DFT results

According to r²SCAN, Sc2Ga2Al (Fdd2) has an absorptive part of the interband relative permittivity at 3 eV of 12 and an absorptive part of the interband relative permittivity at 5 eV of 12.
According to r²SCAN, Pd5CuZn6 (Cmmm) has an absorptive part of the interband relative permittivity at 0.5 eV of 36, an absorptive part of the interband relative permittivity at 0.75 eV of 25, an absorptive part of the interband relative permittivity at 1 eV of 17, an absorptive part of the interband relative permittivity at 1.25 eV of 13, an absorptive part of the interband relative permittivity at 1.5 eV of 9.5 and an absorptive part of the interband relative permittivity at 2 eV of 7.8.
According to r²SCAN, TaAl2 (#62) has an absorptive part of the interband relative permittivity at 3 eV of 18 and an absorptive part of the interband relative permittivity at 5 eV of 12.
According to r²SCAN, V6PtSn (Pm-3) has an absorptive part of the interband relative permittivity at 0.5 eV of 87, an absorptive part of the interband relative permittivity at 0.75 eV of 52, an absorptive part of the interband relative permittivity at 1 eV of 46, an absorptive part of the interband relative permittivity at 1.25 eV of 48, an absorptive part of the interband relative permittivity at 1.5 eV of 46 and an absorptive part of the interband relative permittivity at 2 eV of 32.
According to r²SCAN, Ba3Pt2 (#164) has an absorptive part of the interband relative permittivity at 0.5 eV of 30, an absorptive part of the interband relative permittivity at 0.75 eV of 26, an absorptive part of the interband relative permittivity at 1 eV of 15, an absorptive part of the interband relative permittivity at 1.25 eV of 14, an absorptive part of the interband relative permittivity at 1.5 eV of 7.7 and an absorptive part of the interband relative permittivity at 2 eV of 4.4.
According to r²SCAN, Y3Mg3PdCuAl (#174) has an absorptive part of the interband relative permittivity at 3 eV of 7.6 and an absorptive part of the interband relative permittivity at 5 eV of 6.9.
At the r²SCAN level, WMoCr (#156) shows an absorptive part of the interband relative permittivity at 3 eV of 26 and an absorptive part of the interband relative permittivity at 5 eV of 20.
According to r²SCAN, Zr2Se3 (#15) has an absorptive part of the interband relative permittivity at 3 eV of 6.3 and an absorptive part of the interband relative permittivity at 5 eV of 8.3.